DFT results

Within rev-vdW-DF2, HfZrTiS3Se3 (Cm) is found to have an E_mix (ref. HfZr₂S₃Se₃ and HfTi₂S₃Se₃, both Cm) of 7.777 meV atom⁻¹.